scandium oxide (Sc2O3) [R3m] by DFT-PBEsol => mass per unit volume 3.775 g cm⁻³, avg. NN distance rNN 2.044 Å, unit-cell edge length a 3.392 Å, lattice constant c 18.26 Å, shortest Sc–X distance (X any atom) 1.970 Å; vs experimental value: Sc2O3 (cubic, Ia-3): density 3.86 g/cm³ (293 K)
Ca2Cd4Zn3Ga [P-4m2] by DFT (r2SCAN) => mass per unit volume 5.975 g cm⁻³, avg. NN distance rNN 2.791 Å, unit-cell edge length a 4.296 Å, lattice constant c 11.98 Å, average Cd-site bond length (first coordination sphere) 2.723 Å
MnCr2B4 [Immm] by DFT (r2SCAN) => mass per unit volume 5.968 g cm⁻³, avg. NN distance rNN 1.928 Å, unit-cell edge length a 2.942 Å, unit-cell parameter b 2.955 Å, lattice constant c 12.94 Å, average nearest-neighbor distance at the 12-coordinate Mn site 2.284 Å
C16H30Si2 [P-1], P = 0.5 GPa by r2SCAN+D3(BJ) => mass per unit volume 1.133 g cm⁻³, avg. NN distance rNN 1.150 Å, minimum first-shell coordination distance d_min of Si 1.868 Å, maximum first-shell bond length around silicon 1.886 Å
silver (Ag), under biaxial strain of +0.75% in the (110) plane by DFT (r2SCAN) => mass per unit volume 10.28 g cm⁻³, avg. NN distance rNN 2.881 Å, minimum first-shell coordination distance d_min of Ag 2.881 Å, maximum first-shell bond length around silver 2.924 Å, out-of-plane strain normal to (110) -0.751 %; vs experimental value: unstrained Ag (Fm-3m): density 10.5 g/cm³ (bulk)
MnNiSn4 [P4/mmm] by DFT (r2SCAN) (remark: not the ground state) => mass per unit volume 7.620 g cm⁻³, avg. NN distance rNN 2.817 Å, unit-cell edge length a 3.162 Å, lattice constant c 12.82 Å, average nearest-neighbor distance at the 5-coordinate Sn site 2.852 Å
Y6Co4AgAu [I4/mmm] by DFT-PBEsol => mass per unit volume 7.647 g cm⁻³, avg. NN distance rNN 2.889 Å, unit-cell edge length a 4.706 Å, lattice constant c 21.06 Å, average nearest-neighbor distance at the 14-coordinate Co site 3.085 Å
WCu3 [P4/mmm] by DFT (r2SCAN) => mass per unit volume 12.27 g cm⁻³, avg. NN distance rNN 2.546 Å, unit-cell edge length a 2.628 Å, lattice constant c 7.341 Å, average nearest-neighbor distance at the 12-coordinate Cu site 2.597 Å
LiNa2AgO2 [I4/mmm] by DFT-PBEsol => mass per unit volume 3.634 g cm⁻³, avg. NN distance rNN 2.027 Å, unit-cell edge length a 4.829 Å, lattice constant c 7.555 Å, average nearest-neighbor distance at the 14-coordinate Li site 2.981 Å
Zn2LuSbO6 [C2/m] by DFT (r2SCAN) => mass per unit volume 7.398 g cm⁻³, avg. NN distance rNN 1.970 Å, unit-cell edge length a 9.400 Å, unit-cell parameter b 5.709 Å, lattice constant c 5.239 Å, β angle of the conventional unit cell 123.3 °
NaLaZr2O6 [R3] by DFT-PBEsol => mass per unit volume 5.437 g cm⁻³, avg. NN distance rNN 2.127 Å, unit-cell edge length a 5.728 Å, lattice constant c 14.20 Å, average nearest-neighbor distance at the 6-coordinate Zr site 2.095 Å
ordered Ge0.75Sn0.25Se0.25Te0.75 [R3m] by DFT (r2SCAN) => mass per unit volume 5.890 g cm⁻³, avg. NN distance rNN 2.819 Å, unit-cell edge length a 4.194 Å, lattice constant c 44.33 Å, average nearest-neighbor distance at the 6-coordinate Ge site 3.041 Å
La2NiAlO6 [R-3], spins alternating (0001) planes by DFT (r2SCAN) => mass per unit volume 6.861 g cm⁻³, avg. NN distance rNN 2.018 Å
W3SeS [Cmcm] by r2SCAN+D3(BJ) => mass per unit volume 12.76 g cm⁻³, avg. NN distance rNN 2.537 Å, unit-cell edge length a 4.192 Å, unit-cell parameter b 19.60 Å, lattice constant c 4.197 Å, average W-site bond length (first coordination sphere) 2.768 Å
dicalcium aluminate (Ca2Al2O5) [Immm] by hybrid DFT (HSE06) => mass per unit volume 2.245 g cm⁻³, avg. NN distance rNN 1.833 Å, unit-cell edge length a 3.497 Å, unit-cell parameter b 5.765 Å, lattice constant c 15.72 Å, average nearest-neighbor distance at the 6-coordinate Ca site 2.403 Å; vs experimental value: Ca2Al2O5 (Ima2): density 3.481 g/cm³ (X-ray density)
K2TeCl4I2 [I4/m] by DFT-PBEsol => mass per unit volume 3.302 g cm⁻³, avg. NN distance rNN 2.784 Å, unit-cell edge length a 7.553 Å, lattice constant c 10.60 Å, average nearest-neighbor distance at the 12-coordinate K site 3.808 Å
MnPt2 [Pnma] by DFT-PBEsol => mass per unit volume 17.23 g cm⁻³, avg. NN distance rNN 2.673 Å, unit-cell edge length a 5.454 Å, unit-cell parameter b 3.868 Å, lattice constant c 8.137 Å, average nearest-neighbor distance at the 12-coordinate Pt site 2.728 Å
RuPd2NiSi4 [Pm] by DFT (r2SCAN) => mass per unit volume 7.349 g cm⁻³, avg. NN distance rNN 2.380 Å, unit-cell edge length a 5.560 Å, unit-cell parameter b 3.156 Å, lattice constant c 6.244 Å, β angle of the conventional unit cell 90.28 °
Li2HgSiSSe3 [P1], P1-type order, 67% pairs of dissimilar atoms by hybrid DFT (HSE06) => mass per unit volume 4.526 g cm⁻³, avg. NN distance rNN 2.326 Å
GaSc3N3As [P3m1] by DFT (r2SCAN) => mass per unit volume 4.110 g cm⁻³, avg. NN distance rNN 2.123 Å, unit-cell edge length a 3.582 Å, lattice constant c 11.69 Å, average Sc-site bond length (first coordination sphere) 2.131 Å
Ta2S5 [Cmmm] by DFT (r2SCAN) => mass per unit volume 5.036 g cm⁻³, avg. NN distance rNN 2.382 Å, unit-cell edge length a 4.884 Å, unit-cell parameter b 14.87 Å, lattice constant c 4.741 Å, average S-site bond length (first coordination sphere) 2.421 Å
NbNi4Al [F-43m] by DFT (r2SCAN) => mass per unit volume 8.059 g cm⁻³, avg. NN distance rNN 2.480 Å, unit-cell edge length a 6.637 Å, average nearest-neighbor distance at the 6-coordinate Ni site 2.346 Å
Hf4AlC2As [P-6m2] by DFT (r2SCAN) => mass per unit volume 10.80 g cm⁻³, avg. NN distance rNN 2.432 Å, unit-cell edge length a 3.339 Å, lattice constant c 13.38 Å, average nearest-neighbor distance at the 12-coordinate Al site 3.169 Å
ordered Sc3P2Se0.5S0.5 [C2] by DFT (r2SCAN) => mass per unit volume 3.693 g cm⁻³, avg. NN distance rNN 2.620 Å, unit-cell edge length a 6.541 Å, unit-cell parameter b 11.29 Å, lattice constant c 6.522 Å, β angle of the conventional unit cell 109.6 °